Calculations on a Ti adatom on Nb(100) with r2SCAN+rVV10 (remark: functionals disagree on its spin) yield a minimum adatom–Nb distance in the ground-state adsorption geometry of 2.67 Å, a Δz from the clean surface's topmost atom, at the most stable binding site of 1.63 Å, a Bader charge at the preferred adsorption site of 0.26 e and an abs(m_s) of the adatom from Hirshfeld partitioning, lowest-energy adsorption site of 1.23 μ_B.